{"formula": "AlZnRhIr", "sg": "F-43m", "case": "-1.6% (110) biaxial strain", "xc": "HSEsol+SOC", "theoretical band gap [eV]": 0.00}